{"compound": "parallel bilayer of CdI2-type ZnCl2 on H-MoTe2 sliding from AbA BcA to AbA CaB stacking", "system": "stacking written from the bottom layer up, anion sites capitalized, lattice mismatch fully accommodated by strain", "method": "LDA", "remark": "not checked against measurements; the LDA lacks long-range dispersion", "interlayer binding energy (in AbA BcA stacking) [meV/Å²]": 8.70}
{"compound": "the gas-phase reaction SiMe3(iPr-amd) → SiMe3 + iPr-amd", "system": "iPr-amd: N,N'-diisopropylacetamidinato", "method": "r2SCAN-D4//PBE0-D3(BJ)", "remark": "not checked against measurements", "ΔH_diss(298 K) of the bond [kJ/mol]": 348.1}
{"compound": "Cu(cyclo[CCH2CH2CHCHCH2CH2CH])(hfac) adsorbed on Al-terminated θ-CuAl2(001)", "system": "hfac: hexafluoroacetylacetonate", "method": "r2SCAN+rVV10//rev-vdW-DF2", "remark": "the same calculation in rev-vdW-DF2 missed its lab check; the surface itself rearranges", "E_form (ref. Cu(s), CH4(g), H2O(g), HF(g), H2(g)) [eV]": 16.12}
{"compound": "amorphous Ga-Zn oxide (Ga:Zn = 5:1)", "system": "O atom (bonded to 2 Ga and 1 Zn; 3.17 Å from the defect) at an O vacancy holding two H (charge +2; as one H on metal and a hydroxyl; the missing O was bonded to 2 Ga and 2 Zn; nearest metals Ga at 1.8 Å, Zn at 2.2 Å, Ga at 2.3 Å, Zn at 2.5 Å and Ga at 3.2 Å)", "method": "LAK on r2SCAN geometries", "remark": "such values missed their lab check; a learned potential made the glass", "C_Q(¹⁷O) [MHz]": 5.42}
{"compound": "interstitial B at the Σ9 (221)[1-10] symmetric tilt grain boundary in fluorite CoSi2", "system": "areal solute density 0.79 atoms/nm²", "method": "RPBE", "remark": "not checked against measurements", "ΔE_seg, most stable site, referenced to the like site in bulk CoSi2 (negative for binding) [eV]": -1.31}
{"compound": "fcc Rh asymmetric 52.2° Σ75 GB (3 -4 0)/(2 -11 10) with H segregation", "system": "lowest-energy configuration from the search, coverage 3.69 nm⁻²", "method": "r2SCAN", "shortest H-Rh contact [Å]": 1.75, "mean Bader charge on solute H [e]": -0.13, "average Voronoi volume per H solute atom [Å^3]": 9.5}
{"compound": "H diffusion along the Σ5 (310)[001] symmetric tilt grain boundary in fcc Ag", "method": "PBEsol", "remark": "the same calculation in r2SCAN missed its lab check", "solute segregation energy from the preferred site in bulk silver (negative for binding) [eV]": -0.20}
{"compound": "gaseous CuMe2", "system": "name: dimethylcopper", "method": "ωB97M-V without VV10//ωB97X-D3(BJ)", "remark": "not checked against measurements", "mean static electronic polarisability [Å^3]": 9.80}
{"compound": "Cu3Au-type Ir3Ti", "method": "r2SCAN", "a [Å]": 3.851, "experimental value": "a = 3.858 Å (AuCu3 type)"}
{"compound": "the antiphase boundary on (0 0 1) with displacement vector 1/2[1 0 0] in fluorite NiSi2", "method": "r2SCAN", "site-to-nucleus distance of the largest interstitial site [Å]": 2.33}
{"compound": "amorphous InGaZnO4 (cooled at 270 K/ps)", "system": "O atom (bonded to 1 In and 3 Zn; to 4 Zn without the defect; 2.80 Å from the defect) at interstitial H (charge -1; as a hydroxyl; nearest metals Ga at 2.5 Å, Zn at 2.6 Å, Zn at 2.7 Å, In at 2.7 Å and Zn at 2.8 Å)", "method": "r2SCAN", "remark": "such values missed their lab check; a learned potential made the glass; it may ionize in a larger cell; metals trap two of the electrons, and in HSE06 such forms are almost never as stable as charge +1; includes a lasting rearrangement of the glass", "C_Q(¹⁷O) [MHz]": 3.02, "asymmetry parameter η of the electric field gradient tensor": 0.87}
{"compound": "one Mg atom on free-standing monolayer 1T-ZrS2 with two S vacancies, one in each face and as close as they can be", "method": "r2SCAN+rVV10", "remark": "not checked against measurements; the empty opening is metastable", "penetration barrier through the sheet from the landing site [eV]": 1.58}
{"compound": "F_i in a-In-Ga-Zn-O (In:Ga:Zn = 10:1:1)", "system": "site where it relaxes to a fluoride ion in charge state -1, F coordinated to two In atoms at 2.14 and 2.17 Å, EF at the CBM, relative to ½F2", "method": "HSE06 (relaxed in HSE06)", "remark": "a learned potential made the glass; not checked against measurements; one site in one model", "formation energy at charge -1 [eV]": -2.48}
{"compound": "(2×1)-reconstructed Si(100) carrying one Cl on every dimer atom", "system": "etch step (*Si)SiCl3 + Cl(g) → *Si• + SiCl4(g) (Cl• breaking the last Si-Si back bond; once the site has reacted with 2 Cl2; Ge in place of one of the site's Si neighbours), simulation cell with a 1.18 nm² cross-section parallel to the surface", "method": "HSE06-D3(BJ)//r2SCAN+rVV10 with a CCSD(T) cluster correction", "remark": "not checked against measurements; includes the strain of a crowded layer; without the halogen atom's spin-orbit coupling", "initial-state adsorption energy E_ads (negative values indicate binding) [eV]": -0.21}
{"compound": "reaction Ir(C2H4)2(Cp)* + H* → Ir(C2H4)2* + CpH* on Si-terminated IrSi(011) (axes b < a < c)", "method": "harmonic transition-state theory on rev-vdW-DF2", "remark": "this method missed its lab check on barriers; an adsorbed state has a lower form, perhaps behind a barrier; the path may rise further; only an estimate, as no saddle converged", "log10 of the forward rate constant in s⁻¹ at 200 °C, per site at unit coverages": 1.8, "log10 of the forward rate constant in s⁻¹ at 300 °C, per site at unit coverages": 3.9, "log10 of the forward rate constant in s⁻¹ at 400 °C, per site at unit coverages": 5.4}
{"compound": "intermediate in the aqueous cleavage of the Si-O bond of Si(CH(CH3)2)(OH)2-OSiH3 (a cluster model of a low-k film or a silane's monolayer) by HF2⁻", "system": "3 further explicit waters, etchant at 1 mol/L, associative path; at this point: adduct", "method": "B3LYP-D4/C-PCM", "distance between the central Si and the leaving O [Å]": 1.732, "silicon–fluorine distance in the new bond [Å]": 1.849, "angle between the newly formed bond and the leaving-group bond [degrees]": 172}
{"compound": "the reaction MoO2(NH2)* → MoO(NH)(OH)* on Mo/N-terminated β-Mo2N(001)", "method": "rev-vdW-DF2", "remark": "this method missed its lab check", "activation barrier relative to the adsorbed reactant [eV]": 1.54}
{"compound": "gaseous GeCp2", "system": "name: bis(cyclopentadienyl)germanium", "method": "ωB97X-D3(BJ)", "center-to-ligand d_min(Ge–C) [Å]": 2.299, "longest Ge(center)–C(ligand) distance [Å]": 2.788, "centroid–Ge–centroid angle of the Cp rings [degrees]": 151}
{"compound": "wurtzite AlN with Ca on 8.33% of the cation sites and Zr on 8.33% of the cation sites", "system": "(0001) film at +3% biaxial strain, one quasi-random Al40Ca4Zr4N48 cell", "method": "LDA", "remark": "not checked against measurements", "longitudinal wave velocity along the c axis at constant electric displacement [km/s]": 8.77}
{"compound": "reaction RuCl2(CO)3(g) + O3(g) → Ru(s) + 3 CO2(g) + Cl2(g)", "method": "CCSD(T) with measured sublimation enthalpies", "reaction enthalpy ΔH at T = 298 K [eV]": -7.31}
{"compound": "gas-phase dissociative ionization e⁻ + Hf(vinyl)Cl3 → Hf(vinyl)Cl2⁺ + Cl + 2 e⁻", "method": "CCSD(T)//ωB97X-D3(BJ)", "remark": "not checked against measurements", "thermochemical onset at 0 K [eV]": 12.19}
{"compound": "α-cristobalite SiO2(101) with 4.9 single silanols per nm²", "system": "Cl atom (in Cl3H2HfO3Zr; bonded to Zr; accepting an H bond from O; one of 3 alike) of the adsorbed product of the step Hf-O-H* + ZrCl4 → Hf-O-ZrCl3* + HCl (earlier: HfCl4 binds at O-H and loses Cl as HCl, then H2O replaces the grafted group's Cl with OH, releasing HCl (three times)), coverage 0.61 per nm²", "method": "r2SCAN ΔSCF on r2SCAN+rVV10 geometries", "remark": "its lab check passed, but had no case like this; the product may have lower forms", "EB(Cl 2p3/2) (adsorbate-free surface E_vac = 0, calibrated to one experimental line) [eV]": 204.59}
{"compound": "OH-terminated amorphous HfO2 (6.7 OH nm⁻²)", "system": "tetrakis(dimethylamido)hafnium adsorbed on a full inhibitor layer of trimethoxy(propyl)silane (bound by Si(nPr)(OMe)3 + H* → SiC5H13O2* + CH4O; 2.5 per nm²), cell footprint 1.19 nm²", "method": "ωB97M-V//r2SCAN+rVV10", "remark": "not checked against measurements; one patch of a glass that a learned potential made", "ΔE_ads for the molecularly adsorbed state (negative = stable) [eV]": -0.78}
{"compound": "thermally activated (plasma-free) ALD of MoSi2 on tetragonal MoSi2(112) with Si termination, half-cycles in the order Mo(CO)6, SiH3Cl", "system": "doses: 10 Pa for 2 s then 100 Pa for 10 s, with 5 s purges", "method": "a mean-field microkinetic model on rev-vdW-DF2 (worse than guessing on published processes)", "remark": "this model missed its lab check; the model has no sink for the precursor's carbon, so any that stays limits growth; saturation is unsure, as dense layers rebuild the surface; no growth of MoSi2; that may be false, as this functional puts deposition too far uphill", "net Mo growth per cycle at 400 °C [atoms/nm²]": 0.0076, "net Si growth per cycle at 400 °C [atoms/nm²]": 0.015}
{"compound": "gas-phase reaction SiCl3(NH2) → SiCl3 + NH2", "method": "a collision-limit estimate on ωB97M-V//PBE0-D3(BJ)", "remark": "not checked against measurements", "upper bound on log10(k∞/s⁻¹) at 200 °C": -33.1, "upper bound on log10(k∞/s⁻¹) at 300 °C": -24.2, "upper bound on log10(k∞/s⁻¹) at 400 °C": -17.9}
{"compound": "gaseous Hf(OEt)", "system": "name: ethoxohafnium", "method": "ωB97X-D3(BJ)", "net atomic charge of hafnium in the Hirshfeld scheme [e]": 0.17, "ethoxide ligand charge (Hirshfeld) [e]": -0.17, "Hirshfeld spin density on Hf": 0.99, "integrated Hirshfeld spin density on the ethoxo ligand": 0.00}
{"compound": "[Ca(C2O4)(H2O)6] (solvent: water)", "system": "dodecahedral, singlet, ligand bound by 2 carboxyl O; ligand, in any protonation state: oxalate", "method": "B3LYP-D4/C-PCM with no outer waters", "shortest distance from Ca to a coordinated carboxyl O atom [Å]": 2.374, "maximum Ca–O(carboxyl) bond distance [Å]": 2.410, "shortest Ca–Ow bond distance [Å]": 2.453, "longest Ca–water bond distance [Å]": 2.541}
{"compound": "TiO2:Al (rutile, 2 Al_Ti + 1 V_O in 16 f.u.)", "system": "lowest arrangement found, (001) film at -1% biaxial strain, space group Fmm2, the ideal rutile cell's axes a ≤ b", "method": "LDA", "remark": "not checked against measurements; the rutile cell can't hold a distortion that may lower it", "a [Å]": 4.491, "b [Å]": 4.491, "cell length c [Å]": 2.932, "volume per formula unit [Å^3]": 29.56, "maximum lattice angle deviation from 90° [degrees]": 1.1}
{"compound": "an O vacancy in amorphous In2O3", "system": "Fermi level at the conduction band minimum, against ½O2", "method": "HSE06", "remark": "a learned potential made the glass; not checked against measurements; some of its traps are shallow in r2SCAN, and may ionise in a larger cell", "std. dev. of formation energy over sites, q = 0 [eV]": 0.34}
{"compound": "doubly H-occupied O vacancy in amorphous gallium zinc oxide (Ga/Zn = 1/5)", "system": "site-averaged", "method": "DD-PBE0 + transition-state theory with r2SCAN prefactors", "remark": "a learned potential made the glass; not checked against measurements", "log10 rate constant (s⁻¹) at 100 °C for M–H → M′–H transfer over the lowest barrier, q = 0": 4.0, "log10 rate constant (s⁻¹) at 250 °C for M–H → M′–H transfer over the lowest barrier, q = 0": 6.7, "log10 rate constant (s⁻¹) at 400 °C for M–H → M′–H transfer over the lowest barrier, q = 0": 8.1}
{"compound": "3C-SiC", "space_group": "F-43m", "system": "Ca on Si's site, charge -1, 1 unpaired electron, no free-carrier scattering", "method": "r2SCAN + T-matrix and Boltzmann transport", "remark": "this method missed its lab check on dopants that give free carriers; the defect's scattering is probably a little low; leaves out scattering by the defect's spin or reorientation; may not be converged in the phonon mesh; rough, as it's largely extrapolated to long waves", "κph (T = 300 K, n_def = 1 × 10²¹ cm⁻³) [W/(m K)]": 88.1}
{"compound": "the reaction Al(CH3CH(CH2)CH3)3I* → Al(CH3CH(CH2)CH3)3* + I* on Al-terminated γ-TiAl(110)", "method": "harmonic transition-state theory on rev-vdW-DF2", "remark": "this method missed its lab check on barriers", "log10 of the rate constant of the forward reaction in s⁻¹ at 200 °C": 10.2, "log10 of the rate constant of the forward reaction in s⁻¹ at 300 °C": 10.7, "log10 of the rate constant of the forward reaction in s⁻¹ at 400 °C": 11.1, "log10 of the reverse reaction rate per site in s⁻¹ at unit coverages and 300 °C": 11.8}